First-principles data

hexagonal LiInO2 (space group #194) by MACE-MPA-0 (machine-learned potential) -> lowest optical-branch frequency at the BZ center (negative for an imaginary mode) -147.1 cm^-1
rhombohedral Sc2LaAlO6 (space group #146) by MACE-MPA-0 (machine-learned potential) -> lowest optical-branch frequency at the BZ center (negative for an imaginary mode) 79.72 cm^-1
cubic Na3SbO4 (space group #217) by MACE-MPA-0 (machine-learned potential) -> lowest optical-branch frequency at the BZ center (negative for an imaginary mode) -97.92 cm^-1
MoSi2-type HfPd2, +2.4% isotropic strain within the (001) plane by WC -> lowest optical-branch frequency at the BZ center (negative for an imaginary mode) 124.1 cm^-1
cubic TiOSe (space group #216) by DFT (PBEsol) -> lowest optical-branch frequency at the BZ center (negative for an imaginary mode) -148.2 cm^-1
cubic BaZrO3 (space group #221), -0.75% isotropic strain within the (001) plane by DFT (PBE) -> lowest optical-branch frequency at the BZ center (negative for an imaginary mode) 95.92 cm^-1, ε_∞ (isotropic average) 4.872 [experiment: unstrained BaZrO3 (Pm-3m): electronic permittivity 4]
cubic ZrCoBi (space group #216), uniaxial strain ∥ [001]: -1% by MACE-MPA-0 (machine-learned potential) -> lowest optical-branch frequency at the BZ center (negative for an imaginary mode) 181.6 cm^-1
cubic Ba3SrTe4 (space group #221), +2% [110] uniaxial strain, lateral dimensions fixed by DFT (PBEsol) -> lowest optical-branch frequency at the BZ center (negative for an imaginary mode) 39.73 cm^-1, ε_∞ (isotropic average) 6.173, polarization-averaged long-wavelength refractive index 2.485